First-principles data

At the PBE+D3(BJ) level, a two-dimensional crystal of BiSb<sub>3</sub>Se<sub>2</sub>Te<sub>4</sub> (space group Pm) (thickness 1 layer) shows a cleaving energy of 0.44 J m-2.